1. monoclinic-phase HfO2(-111) with no adsorbates, reaction ZrCl4 → ZrCl3* + Cl* (dissociative adsorption), slab model with a 1.31 nm² lateral cell: r2SCAN+rVV10 (remark: not checked against measurements) ΔE_ads before reaction (negative if bound) -3.48 eV, energy of reaction, from isolated reactants to product -3.19 eV
2. Si(111) surface with each topmost Si atom bonded to one H atom, etch step (*Si)GeCl3 + H2O(g) → *SiH + GeCl3(OH)(g) (H2O breaking the last Ge-Si back bond), simulation box with 1.15 nm² in-plane area: HSE06-D3(BJ)//r2SCAN+rVV10 with a ωB97M-V cluster correction (remark: not checked against measurements) energy of adsorption before reaction (negative = favourable) -0.23 eV, ΔE_rxn with reactants and products at infinite separation 0.64 eV, relative energy of the adsorbed product state (separated reactants = 0) 0.25 eV, E_des of the gaseous product 0.39 eV
3. α-cristobalite SiO2(101) with 4.9 single silanols per nm², etch step (*O)3SiH + HF(g) → (*O)2SiHF + *OH (HF breaking the Si-O back bond), 1.63 nm² cell: rev-vdW-DF2//r2SCAN+rVV10 (remark: not checked against measurements) energy of adsorption before reaction (negative = favourable) -0.64 eV, ΔE_rxn from isolated reactants to product 0.11 eV, relative energy of the product at the best site found (separated reactants as zero) -0.38 eV
4. (100) surface of Si0.5Ge0.5 in the 2×1 reconstruction with one H at each end of every dimer, etch step (*GeH)(*Si)2SiF + HF(g) → (*Si)2SiF2 + *GeH2 (HF breaking the Si-Ge dimer bond), Si site with initial bond lengths Si–F 1.62 Å, Si–Si 2.35 and 2.36 Å, Si–Ge 2.46 Å, cleavage of the 2.46 Å bond, 1.22 nm² surface cell: HSE06-D3(BJ)//r2SCAN+rVV10 with a ωB97M-V cluster correction (remark: not checked against measurements; one random arrangement of the alloy) energy of adsorption before reaction (negative = favourable) -0.34 eV, ΔE_rxn from isolated reactants to product -1.52 eV